When CaRhIr2Al4 [R-3m] is calculated with r2SCAN, the mean atoms-in-molecules (AIM) charge on Ca is 1.39 e, the mean atoms-in-molecules (AIM) charge on Rh is -1.91 e, the mean atoms-in-molecules (AIM) charge on Ir is -3.44 e and the mean atoms-in-molecules (AIM) charge on Al is 1.85 e.

When the 193Ir Mössbauer spectrum of BaNiIrCu [R3m] is calculated with r2SCAN, the Ir isomer shift relative to Ir metal is 1.22 mm/s.

When monoclinic RhNiY2 [P2_1/m] is calculated with r2SCAN, the C11 is 124 GPa, the C12 is 82.9 GPa, the C13 is 60.7 GPa, the C22 is 119 GPa, the C23 is 80.9 GPa and the C33 is 120 GPa.

We ran r2SCAN+rVV10 on CsK4I5 [Immm] and found that its energy separation between the two highest valence bands is 0.00 eV.

We ran r2SCAN+rVV10 on orthorhombic SrB2Se6 [Cmc2_1] and found that its bulk/shear modulus ratio is 2.65, its longitudinal sound velocity is 3.09 km s⁻¹, its transverse elastic wave velocity vt is 1.55 km s⁻¹, its Debye velocity is 1.73 km s⁻¹, its Debye temperature θD is 178 K and its minimal lattice thermal conductivity (k_min) is 0.41 W/m-K.

We ran r2SCAN+rVV10 on CsTlCdBr4 [P21/m] and found that its Bader volume averaged over Cs sites is 39.9 Å³, its Bader volume averaged over Tl sites is 32.0 Å³, its Bader volume averaged over Cd sites is 19.6 Å³ and its Bader volume averaged over Br sites is 39.4 Å³.

We ran r2SCAN on trigonal NbNpTlO6 [P-31c] and found that its formation energy per atom is -2.57 eV per atom.

When hexagonal PtRb5As2 [P6_3/mmc] is calculated with r2SCAN+rVV10, the d ln μ/d ln V of the magnetic moment μ is 0.30 and the inverse volume compressibility is 18.4 GPa.

When garnet-type Y2Sr3Ge3O12 is calculated with r2SCAN, the formation energy per atom is -2.90 eV per atom.

When trigonal Bi2Ba3TeO9 [P-3c1] is calculated with r2SCAN, the electron DOS effective mass is 0.65 mₑ, the effective density of states in the conduction band at 300 K is 1.3e+19 per cm³, the energy of the next conduction band above the lowest one is 0.00 eV, the hole effective mass is 1.3 mₑ, the m*_DOS,h is 4.7 mₑ and the hole effective density of states (Nv) at 300 K is 2.6e+20 per cm³.

When orthorhombic RuScSb [Pnma] is calculated with r2SCAN, the ωp is 1.22 eV, the √⟨v_F²⟩ is 2.34 ×10⁵ m/s, the product of resistivity and mean free path is 82.8 ×10⁻¹⁶ Ω m², the ħω_p,min is 1.14 eV, the maximum plasma energy ħω_p is 1.34 eV and the product of resistivity and electron mean free path along the most favourable axis is 67.2 ×10⁻¹⁶ Ω m².

When orthorhombic MgTl2LiCl5 [Cmc2_1] is calculated with r2SCAN+rVV10, the atomic volume is 25.2 Å3/atom.